## the gas-phase abstraction CoCl2 + SiH3 → CoCl + SiH3Cl
ωB97X-D3(BJ) results
Hirshfeld charge of Co in the first product: 0.31 e
Si–Cl internuclear separation for the new bond in the second-listed product: 2.05 Å
Si-Cl Mayer BO (bond formed, product 2): 1.13
net charge on Si in the second product from Hirshfeld population analysis: 0.34 e